Computed values

Q: What does r²SCAN give for Ca2Mg2Cu (Ibam)?
A: The nearest neighbours (Mg–Cu) is 2.74 Å and the nearest neighbours (Ca–Cu) is 3.04 Å.

Q: What does r²SCAN give for SrYAg (I4mm)?
A: The mean Bader charge (Sr) is 1.13 e, the mean Bader charge (Y) is 0.74 e and the mean Bader charge (Ag) is -1.87 e.

Q: What does r2SCAN+rVV10 give for InTaI6 (C2/m)?
A: The electrons per atom (filled shells, In 5s) is 1.7, the band centre from the Fermi level (filled shells, In 5s) is -4.03 eV, the electrons per atom (filled shells, In 5p) is 1.2, the electrons per atom (filled shells, Ta 5d) is 3.7, the electrons per atom (filled shells, I 5p) is 5.2 and the band centre from the Fermi level (filled shells, I 5p) is -3.15 eV.

Task: estimate the r²SCAN result for the 193Ir Mössbauer spectrum of CaIrIn (Pnma).
Answer: isomer shift against Ir metal (Ir) 0.86 mm/s